Calculated properties

AuIn [No. 123] by GGA-PBE -> calculated band gap 0.0 eV [measured: AuIn (phase not stated): band gap 0 eV (a metal, no gap)]
TaMnP [P4/nmm] by GGA-PBE -> net magnetic moment 0.5 μB per atom
CdZn₃O₄ [No. 8], uniaxial strain ∥ [100]: +2%, transverse dimensions constant by GGA-PBE (remark: doubtful: the gap is so narrow that the bands may be inverted) -> hole mass (harmonic mean over directions) 0.211 m_e
KCo₂Mg₉ [No. 191], lattice fixed to that of KCo₂In₉ by DFT-LDA -> density of states within about 0.4 eV of the Fermi level 0.665 states/eV per atom